{"compound": "C22H19NOSe", "space_group": "P1", "method": "r2SCAN+rVV10", "magnitude of the N quadrupole coupling constant [MHz]": 2.87, "frequency of the uppermost N NQR line [MHz]": 2.20, "principal EFG component Vzz at the Se site [×10²¹ V/m²]": 45.9, "Se quadrupolar asymmetry parameter ηQ": 0.70}
{"compound": "NiLuB4", "space_group": "Pbam", "method": "r2SCAN", "magnitude of the Ni quadrupole coupling constant [MHz]": 12.3, "frequency of the uppermost Ni NQR line [MHz]": 6.21}